Simulation summary

Calculations on an In atom (neighbours O at 2.03, 2.04, 2.07 and 2.31 Å; nearest metal In at 3.18 Å; 2.18 Å from the defect) at an O vacancy (charge +1; the missing O was bonded to 1 In, 1 Ga and 2 Zn; nearest metals Ga at 1.9 Å, In at 2.2 Å, Zn at 2.4 Å, Zn at 2.6 Å and Ga at 3.4 Å) in InGaZnO4 (amorphous, quench rate = 270 K/ps) with LAK on r²SCAN geometries (remark: a learned potential made the glass; this form is never the stable one in HSE06) yield a s-like net spin within the atom's PAW radius of 0.010 electrons, a p contribution to the atom's net spin in its projector augmented-wave (PAW) sphere of 0.010 electrons and a d-projected spin population within the atomic PAW sphere of 0.005 electrons.